First-principles data

r2SCAN+rVV10 run on MnFe2Co4Ni5 (space group Pmmm), +1.2% uniaxial strain along [001] finished: density of electronic states g(E) within roughly 0.4 eV on either side of the Fermi level = 0.685 states/eV per atom, spin polarization ratio near the Fermi energy = -53.02 %, largest single-site spin moment (m_max) = 3.213 μ_B